When Ni5ThP2 in Immm is calculated with PBEsol, the G is 73 GPa and the tensile modulus is 195 GPa.